At the RPBE//r2SCAN+rVV10 level, the etch step (*O)3Si(OH) + HF(g) + H2O(g) → (*O)2SiF(OH) + *OH + H2O(g) (HF breaking the Si-O back bond, with H2O as the proton's relay) on amorphous SiO2 (4.1 OH/nm²) (at one SiO₄ unit with initial-state Si–O distances of 1.59, 1.61, 1.64 and 1.65 Å, lateral cell area 1.45 nm²) (remark: r2SCAN+rVV10 missed its lab check on barriers; one patch of a glass that a learned potential made; one site of one small amorphous model; the surface is metastable, as it has a lower form) shows an activation barrier relative to the adsorbed state of 1.44 eV, a transition state energy with respect to the separated reactants of 0.59 eV and a reverse reaction barrier with the products still adsorbed of 1.97 eV.